{"compound": "tetragonal As4BeCdGe2(100)", "space_group": "No. 82", "system": "top layer half a layer of As, then As", "method": "r²SCAN", "average surface stress (fxx + fyy)/2 (positive in tension) [N/m]": 1.1}
{"compound": "orthorhombic MgSi2Sr(100)", "space_group": "No. 62", "system": "top layer Sr, then Si and, on the other side, top layer Mg, then Si", "method": "r²SCAN", "mean E_surf [J/m²]": 0.89, "mean tensile surface stress τ (in-plane average) [N/m]": 1.2}
{"compound": "rhombohedral KO2Tl", "space_group": "No. 166", "system": "Tl vacancy (VTl)", "method": "HSE06", "transition level ε(+/2+) measured from the VBM [eV]": 0.95, "transition level ε(+/2+) measured down from the CBM [eV]": 1.13}
{"compound": "monoclinic Ge2O6Si(110)", "space_group": "No. 15", "system": "top layer O, then Ge", "method": "r²SCAN", "unoccupied surface-state depth (Ec − Ess) [eV]": 0.37, "average surface stress (fxx + fyy)/2 (positive in tension) [N/m]": 1.1}
{"compound": "monoclinic BiCuF6", "space_group": "No. 12", "method": "r2SCAN+rVV10", "formation energy per atom [eV per atom]": -2.10}
{"compound": "BiAsTe3", "space_group": "No. 166", "system": "random substitutional alloy", "method": "r2SCAN+rVV10", "mixing energy [meV/atom]": 16.6, "mixing enthalpy interaction parameter [eV per shared site]": 0.166, "theoretical density [g/cm^3]": 6.85, "relative excess volume V^E/V_Vegard [%]": 2.3}
{"compound": "YSiSe3", "space_group": "P21/c", "system": "Se vacancy, site 4e at 0.28 0.69 0.93", "method": "r2SCAN with HSE06 band edges", "remark": "further charges may be stable", "transition level ε(0/2+) measured from the VBM [eV]": 0.70, "transition level ε(0/2+) measured down from the CBM [eV]": 2.02, "transition level ε(2−/0) measured from the VBM [eV]": 2.24, "transition level ε(2−/0) measured down from the CBM [eV]": 0.48, "transition level ε(4−/2−) measured from the VBM [eV]": 2.42, "transition level ε(4−/2−) measured down from the CBM [eV]": 0.30}
{"compound": "rhombohedral As4Ga4SZn", "space_group": "No. 160", "system": "Si replacing Ga (SiGa), site 3a at 0 0 0.6", "method": "r2SCAN with HSE06 band edges", "transition level ε(0/+) measured from the VBM [eV]": 1.42, "transition level ε(0/+) measured down from the CBM [eV]": 0.01}
{"compound": "monoclinic Ca2CoO6Sb(001)", "space_group": "No. 14", "system": "top layer 2 O, then CoSb, from the bulk band edges", "method": "r2SCAN+U", "EA [eV]": 4.93}
{"compound": "Sc2BiSb", "space_group": "P63/mmc", "system": "(10-11) surface, ending in Bi over Sc and Sb", "method": "r2SCAN+rVV10", "work function [eV]": 4.57}
{"compound": "trigonal magnesium bismuthide(0001)", "system": "top layer Mg, then Bi, from the bulk band edges", "method": "r2SCAN+rVV10", "ionisation energy [eV]": 3.45}
{"compound": "chalcopyrite MgSb2Sn", "system": "Li replacing Mg (LiMg), in the growth that favours it most", "method": "r2SCAN+rVV10 with HSE06 band edges", "charge-state 0 formation energy (EF at the VB maximum) [eV]": 1.17, "charge-state -1 formation energy (EF at the VB maximum) [eV]": 1.19}
{"compound": "monoclinic HfO2", "space_group": "P21/c", "system": "S on O's site next to interstitial O", "method": "r²SCAN", "remark": "S_O–O_i(+4) has rearranged away from the named sites; S_O–O_i(+2) has rearranged away from the named sites", "transition level ε(2+/4+) measured from the VBM [eV]": 0.59}
{"compound": "triclinic As2O11Te3(010)", "space_group": "No. 2", "system": "top layer O, then Te, half a layer of O and As", "method": "r2SCAN+rVV10", "offset of occupied surface levels above the VB edge [eV]": 0.27, "unoccupied surface-state depth (Ec − Ess) [eV]": 0.53, "average surface stress (fxx + fyy)/2 (positive in tension) [N/m]": 0.4}
{"compound": "huntite-type holmium aluminum borate(11-23)", "system": "top layer O, then 2 O, O and Ho, from the bulk band edges", "method": "r²SCAN", "remark": "4f levels left out", "ionisation energy [eV]": 7.71}
{"compound": "hexagonal CoGaZr(11-20)", "space_group": "No. 189", "system": "top layer 2 Ga, then 3 Co", "method": "r²SCAN", "work function [eV]": 4.29}
{"compound": "AlB2-type scandium diboride", "space_group": "No. 191", "system": "migration of the B vacancy, path: the easiest", "method": "r2SCAN on a learned potential's paths", "Em [eV]": 2.21}
{"compound": "orthorhombic scandium niobate", "space_group": "No. 30", "system": "H interstitial (H_i)", "method": "r2SCAN with HSE06 band edges", "number of unpaired electrons per defect of charge +1": 0.00, "number of unpaired electrons per defect of charge 0": 1, "number of unpaired electrons per defect of charge -1": 0.00}
{"compound": "hexagonal SSeSn", "space_group": "No. 186", "system": "neutral S vacancy (VS), S-rich", "method": "r2SCAN+rVV10", "net magnetic moment change Δμ [Bohr magnetons]": 0.0}
{"compound": "α-quartz silicon dioxide", "system": "complex of the Na interstitial and Mg replacing Si (Na_i–Mg_Si)", "method": "r²SCAN", "remark": "the host may rearrange around Mg_Si–Na_i(+2); the host may rearrange around Mg_Si(+1); a lower state of Mg_Si(+1) may be missing", "complex binding energy (isolated defects minus complex) for (Mg_Si-Na_i) (q = +2) formed from Mg_Si (q = +1) + Na_i (q = +1) [eV]": 0.45}
{"compound": "PbS", "space_group": "Pnma", "experiment": "PbS (Fm-3m): band gap = 0.41 eV (direct)", "method": "r2SCAN+rVV10", "calculated electronic band gap [eV]": 1.43}
{"compound": "tetragonal Be2GeP4Si", "space_group": "No. 82", "system": "P vacancy (VP)", "method": "DD-RSH-CAM", "transition level ε(0/+) measured from the VBM [eV]": 0.90, "transition level ε(0/+) measured down from the CBM [eV]": 0.77, "transition level ε(−/0) measured from the VBM [eV]": 1.46, "transition level ε(−/0) measured down from the CBM [eV]": 0.21}
{"compound": "Ti4CO", "space_group": "I41md", "system": "(110) surface, ending in 2 Ti over CO", "method": "r²SCAN", "surface energy σ [J/m²]": 2.88}
{"compound": "B1 lead(II) selenide(100)", "system": "top layer PbSe, then PbSe, from the bulk band edges", "experiment": "PbSe (Fm-3m): electron affinity = 4.2 eV", "method": "r2SCAN+rVV10", "EA [eV]": 3.85}